Computed values

LaSeS (space group P4bm, No. 100), (2 2 1) surface / r²SCAN (remark: may be polar) / surface energy γ 0.58 J/m²
Pd2TiO6 (space group P4_2/mnm, No. 136), (2 1 0) surface / r²SCAN (remark: may be polar) / surface energy γ 1.48 J/m²
BaAgP (space group P6_3/mmc, No. 194), (10-11) surface / r²SCAN+rVV10 / surface energy γ 0.88 J/m²
KSbS2 (space group C2/c, No. 15), (1 1 1) surface / r²SCAN+rVV10 / surface energy γ 0.32 J/m²
NaCu3Co4O12 (space group Im-3, No. 204), (2 1 1) surface / r²SCAN / surface energy γ 1.24 J/m²
Rh3InBi2 (space group P6_3/mcm, No. 193), (0001) surface / r²SCAN+rVV10 / surface energy γ 0.94 J/m²
GaAlO3 (space group R-3), (0001) surface / r²SCAN / surface energy γ 1.25 J/m²
LiCdSb (space group F-43m), (211) surface / r²SCAN / surface energy γ 0.54 J/m²